Calculated properties

Task: estimate the r2SCAN shifted to the HSE06 gap result for RuRb4O5 in C2.
Answer: refractive index in the long-wavelength limit 1.88, electronic part of the relative permittivity (ε_el) 3.52, optical constant n at 589 nm 1.97, birefringence Δn at long wavelengths 0.171, optical anisotropy Δn (589 nm) 0.260 and direct absorption onset at α = 1 μm⁻¹ 2.66 eV

Q: What does r2SCAN meta-GGA give for Ga3AuBa2 in Fmmm?
A: The DOS at E_F with SOC is 0.53 per eV per atom.

Q: What does r2SCAN meta-GGA give for SnAgPd4 in C2/m (remark: metallic, and in good metals electrons carry most of the heat)?
A: The Pugh ratio (K/G) is 3.89, the speed of longitudinal sound waves is 4.30 km s⁻¹, the v_t is 1.88 km s⁻¹, the mean sound velocity v_m is 2.12 km s⁻¹, the Debye temperature is 251 K and the theoretical minimum κ_L is 0.71 W/(m·K).

Q: What does r2SCAN+SOC give for Ag4LiNa3Cl8 in R-3m?
A: The SOC-induced valence-band spin splitting is 0.00 meV, the valence-band spin-splitting coefficient α is 0.00 eV Å, the conduction-band spin splitting Δ_c is 0.00 meV and the k-linear conduction-band spin-splitting coefficient is 0.00 eV Å.